First-principles data

| Crystal | Symmetry | System | Functional | Remark | Result |
|---|---|---|---|---|---|
| Au3 Rh1 Ti4 | I4/mmm, tetragonal | - | AM05 | - | density of electronic states g(E) within roughly 0.2 eV on either side of the Fermi level 1.104 states/eV per atom |
| Ba1 Ca1 Te3 Zn1 | Cmcm, orthorhombic | [001], [100] shear strain component = +6.75% | DFT-PBEsol | without LO-TO splitting | ω_max(Γ) 207 cm-1 |
| Ba4 Ge1 P1 | P4/mmm, tetragonal | [110], [001] shear strain component = +1.8% | OFR2 | - | density of electronic states g(E) within roughly 0.2 eV on either side of the Fermi level 0.671 states/eV per atom; strain energy -0.281 meV per atom; tangential stress 0.118 GPa |
| KAlSiO4 | I-4 | +3.6% biaxial strain in the (110) plane, other dimensions held | DFT-r2SCAN | - | strain energy 16.01 meV per atom; average in-plane stress (tensile positive) 4.346 GPa |